tetragonal CaCd3O4 (P4/mmm), neutral Va_Cd (site 2 of 2), 32-atom simulation cell, with respect to the elemental phases by r2SCAN → energy of formation 4.9 eV
HfGe3O8 (P2/m), neutral O vacancy (site 2 of 4), 48-atom cell, from the pure elements by PBEsol → energy of formation 4.7 eV
orthorhombic FePt2Ni5 (Cmmm), neutral Va_Fe, 32-atom simulation cell, with respect to the elemental phases by PET-OMat-S (machine-learned potential) → energy of formation 1.7 eV
Pb3Sn2S3Se2 (Cm), neutral Se vacancy (next to 6 Pb), 30-atom cell, from the pure elements by PBEsol → energy of formation 2.0 eV
tetragonal Sr3PbTe4 (P4/mmm), neutral Sr_Pb, 32-atom simulation cell, with respect to the elemental phases by r2SCAN → energy of formation -3.1 eV
Ca2MnSbO6 (C2/m), neutral Mn-on-Ca antisite, 40-atom cell, from the pure elements by LDA (remark: not the ground state; doubtful: it includes the strain energy of another functional's geometry) → energy of formation 4.5 eV
LaPd3S4 (Pm-3n), neutral La vacancy, 32-atom cell, from the pure elements by SOGGA11 → energy of formation 6.5 eV
cubic ScCu4Al (F-43m), neutral Sc_Cu, 24-atom simulation cell, with respect to the elemental phases by HSE06 (remark: doubtful: it includes the strain energy of another functional's geometry) → energy of formation 2.0 eV
In5NP2As2 (Cm), neutral As-on-P antisite (site 2 of 2), 30-atom cell, from the pure elements by PET-OMat-S (machine-learned potential) → energy of formation 0.0 eV
tetragonal Hf3ZrC4 (P4/mmm), neutral Va_Zr, 32-atom simulation cell, with respect to the elemental phases by HSE06 (remark: doubtful: it includes the strain energy of another functional's geometry) → energy of formation 10.4 eV
ZrRuSi (Cc), neutral Ru-on-Si antisite (next to 6 Ru and 3 Zr), 36-atom cell, from the pure elements by rMS-RPBEl (remark: doubtful: it includes the strain energy of another functional's geometry) → energy of formation 2.2 eV
hexagonal HfPdGe (P6_3mc), neutral Pd_Ge, 36-atom simulation cell, with respect to the elemental phases by PET-OMat-S (machine-learned potential) → energy of formation 1.0 eV
trigonal Cd5ZnS4Te2 (P3m1), neutral Va_S (site 1 of 4), 36-atom simulation cell, with respect to the elemental phases by rev-vdW-DF2 (remark: doubtful: it includes the strain energy of another functional's geometry) → energy of formation 2.7 eV
monoclinic Sc3In3Ga2N8 (C2/m), neutral Va_In (site 2 of 2), 48-atom simulation cell, with respect to the elemental phases by r2SCAN → energy of formation 4.3 eV
Ti3MoSi4 (Pm), neutral Ti vacancy (site 1 of 3), 32-atom cell, from the pure elements by OFR2 (remark: doubtful: it includes the strain energy of another functional's geometry) → energy of formation 2.5 eV
ZnPo (F-43m), neutral F interstitial, 32-atom cell, Zn-rich by PBEsol → energy of formation -2.0 eV
tetragonal Y2Pd4Ga3Ge (P-4m2), neutral Va_Pd (site 3 of 3), 30-atom simulation cell, with respect to the elemental phases by r2SCAN → energy of formation 1.5 eV
Ti2VO5 (C2/c), neutral O interstitial, 32-atom cell, from the pure elements by PBEsol (remark: doubtful: it relaxed to a cell whose proportions differ from the given one's by over 8%) → energy of formation -1.0 eV
triclinic Y2Zr2N3 (P-1), neutral Zr_Y, 35-atom simulation cell, with respect to the elemental phases by PET-MAD-S 1.6 (machine-learned potential) → energy of formation 0.2 eV
tetragonal Ir3PtGa4 (P4/mmm), neutral Ga_Pt, 32-atom simulation cell, with respect to the elemental phases by r2SCAN → energy of formation 2.1 eV
monoclinic CoI3 (C2/m), neutral Va_I (site 1 of 2), in the iodine-rich limit, using a cell of 32 atoms by rVV10 (remark: doubtful: the reference from which the result counts may be unsound) → energy of formation 1.8 eV
tetragonal LaPt2Zn2 (P4/mmm), neutral Va_Pt, 30-atom simulation cell, with respect to the elemental phases by MACE-MPA-0 (machine-learned potential) → energy of formation 2.1 eV
monoclinic Ga5As2Sb3 (Cm), neutral Va_Ga (site 2 of 5), 30-atom simulation cell, with respect to the elemental phases by LDA (remark: doubtful: it includes the strain energy of another functional's geometry) → energy of formation 2.9 eV
eldfellite (NaFeS2O8), neutral H_i, 36-atom simulation cell, with respect to the elemental phases by GAM (remark: not the ground state; doubtful: it includes the strain energy of another functional's geometry) → energy of formation -0.8 eV
monoclinic InGaN2 (Pc), neutral H_i, 32-atom simulation cell, with respect to the elemental phases by HSE06 (remark: doubtful: it includes the strain energy of another functional's geometry) → energy of formation 1.8 eV
tetragonal Ti2VMo5 (I4/mmm), neutral Va_V, 32-atom simulation cell, with respect to the elemental phases by r2SCAN → energy of formation 3.6 eV
Y5Pd2Ag (Fmmm), neutral Pd vacancy, 32-atom cell, from the pure elements by PBEsol → energy of formation 2.5 eV
tetragonal CaPtPdAl2 (P4/nmm), neutral Va_Ca, 40-atom simulation cell, with respect to the elemental phases by r2SCAN → energy of formation 3.2 eV
triclinic Pb8S5Se3 (P-1), neutral Pb_Se (site 2 of 2), 32-atom simulation cell, with respect to the elemental phases by PET-OMAD-S (machine-learned potential) → energy of formation 2.5 eV
monoclinic Sc4AuSeS2 (P2/m), neutral Va_Se, 32-atom simulation cell, with respect to the elemental phases by AM05 (remark: doubtful: it includes the strain energy of another functional's geometry) → energy of formation 3.7 eV
Ni5Zn4In (P4/mmm), neutral In-on-Ni antisite (site 3 of 3), 40-atom cell, from the pure elements by PET-OMat-S (machine-learned potential) → energy of formation 1.4 eV
rhombohedral MgSnIn4Se8 (R3m), neutral Va_In (4-fold site), 28-atom simulation cell, with respect to the elemental phases by PBEsol → energy of formation 0.3 eV